Within r²SCAN, the S-O pair (S_Si–O_i) in diamond cubic Si (Fd-3m) (most favourable atomic arrangement for each defect charge) is found to have a (1+/0) charge transition level above the VBM of 0.63 eV, a pressure dependence of the (+1/0) level above EV, d(ET − EV)/dP of -53 meV/GPa and a d[EC − ε(+1/0)]/dP of 35 meV/GPa.

Within harmonic transition-state theory on optB88-vdW//rev-vdW-DF2, the reaction Rh(acac)(cod)* → Rh(cod)* + acac* on Rh(111) precovered with 15.9 Zn per nm² (1.57 nm² cell, acac: acetylacetonate, cod: 1,5-cyclooctadiene) (remark: the same calculation in rev-vdW-DF2 missed its lab check on clean surfaces' barriers; may be too fast, as any rise to the separated fragments isn't counted) is found to have a lg(k_fwd/s⁻¹) at 200 °C of 11.0, a lg(k_fwd/s⁻¹) at 300 °C of 11.4, a lg(k_fwd/s⁻¹) at 400 °C of 11.7 and a log10 of the reactive sticking probability at 300 °C of 0.0.

Interstitial Al (Al_i) in BiSbTe3 (P2/m) (ordered alloy, chemical potentials referenced to the elemental phases) was studied in r²SCAN+rVV10 with HSE06 band edges (remark: an unsure finite-size correction; a lower state may be missing; not checked against measurements), where its defect formation energy with EF halfway between the VBM and CBM equals 0.12 eV and its most stable charge state with the Fermi level at midgap equals 3 e.

Within optB88-vdW//rev-vdW-DF2, HCOOH* dissociation to CHOH* + O* on CH2CHCH2/Mo(321) with 2.7 CH2CHCH2 species/nm² (slab area 1.11 × 10⁻¹⁴ cm² per cell) (remark: the same calculation in rev-vdW-DF2 missed its lab check on clean surfaces' barriers; any barrier to entering the layer is left out) is found to have a TS energy vs. gas-phase reactant of -1.51 eV.

The W-vacancy pair (WHf–VO) in hafnium zirconium oxide HfZrO4 (Pc) (polar orthorhombic phase, Hf and Zr in alternate (001) planes, charge 0, spin 1, on the O site with 2 Hf and 2 Zr at a mean 2.19 Å, about C1 symmetry, nucleus: Zr with 6 O at 2.07 to 2.21 Å, 3.33 Å from the atom with the most spin) was studied in r²SCAN on HSE06 geometries (remark: not checked against measurements), where its ⁹¹Zr nuclear quadrupole coupling constant (NQCC) equals -45.8 MHz.

Within r²SCAN, an O atom (bonded to 2 Ga and 1 Zn; 2.91 Å from the defect) at an O vacancy holding one H (charge -1; as H on metal; the missing O was bonded to 2 Ga and 2 Zn; nearest metals Ga at 1.8 Å, Zn at 2.1 Å, Zn at 2.1 Å, Ga at 2.4 Å and Ga at 3.3 Å) in non-crystalline Ga-Zn oxide of metal composition Ga:Zn = 2:1 (remark: not checked against measurements; a learned potential made the glass; metals trap two of the electrons; includes a lasting rearrangement of the glass; without the cell's charged background, about 0.2 eV higher per unit of positive charge; with the core hole its sign may differ) is found to have an initial-state oxygen 1s core-electron binding energy minus its mean value in the film without defects of -0.22 eV and an initial-state O 1s core-level shift (CLS) from the same atom's binding energy in the pristine structure of -0.30 eV.

Within r²SCAN with a full core hole, an O atom (neighbours Ga at 1.81 Å (which has 4 O), In at 2.11 Å (5 O), In at 2.18 Å (5 O)) in amorphous In-Ga-Zn-O (In:Ga:Zn = 2:3:1) (undefected host, quenched structure no. 7, broadening width 1 eV, energies corrected to reproduce the experimental peak in ZnO) (remark: not checked against measurements; a learned potential made the glass) is found to have an O K-edge σ_abs at peak 1 of 3 of 1.02 Mb, an O K-edge XAS intensity at the top of peak 2 of 3 (as a cross section) of 0.80 Mb and an absolute height of the 3rd of 3 oxygen K-edge absorption peaks of 0.37 Mb.

Within r²SCAN, densified glassy SiO2 with a single In interstitial (defect charge +2, energetically preferred site of each cell, arithmetic mean over cells) (remark: the glass is a bond-switching model) is found to have an electrons lost by In according to Bader charge analysis of 1.51 e and a total magnetization of 1 Bohr magnetons.